Calculated properties

| Crystal | Symmetry | Case | Functional | Remark | Result |
|---|---|---|---|---|---|
| pre-perovskite PbTiO3 | - | Va_O defect, site 8h at 0.26 0.55 0 | r2SCAN with HSE06 band edges | - | emission width at 300 K (hole capture at charge +1) 0.55 eV |
| tetragonal Ca2Ge7O16 | P-4b2, #117 | Va_O defect, site 8i at 0.0 0.38 0.25 | r2SCAN with HSE06 band edges | further charges may be stable | emission width at 300 K (electron capture at charge +1) 0.72 eV |
| monoclinic AgSnO(AsO4) | C2/c, #15 | Mo_As defect | r2SCAN with HSE06 band edges | further charges may be stable | emission width at 300 K (hole capture at charge 0) 0.58 eV |
| hexagonal Sr3GaN3 | P63/m, #176 | Ga_i defect | r2SCAN with HSE06 band edges | further charges may be stable | emission width at 300 K (electron capture at charge +2) 0.32 eV |
| triclinic Li4WO5 | P-1, #2 | Cl_O defect, site 2i at 0.28 0.01 0.25 | r2SCAN with HSE06 band edges | further charges may be stable | emission width at 300 K (hole capture at charge 0) 0.74 eV |
| rutile ZnF2 | - | S_F defect | r2SCAN with HSE06 band edges | further charges may be stable | emission width at 300 K (hole capture at charge -1) 0.73 eV |
| majindeite (Mg2Mo3O8) | - | Li_Mg defect, site 2b at 1/3 2/3 0 | r2SCAN with HSE06 band edges | further charges may be stable | emission width at 300 K (electron capture at charge 0) 0.54 eV |
| PtN2S2 | C2/m | Si on N's site | r2SCAN+rVV10 with HSE06 band edges | - | emission width at 300 K (hole capture at charge -1) 0.34 eV |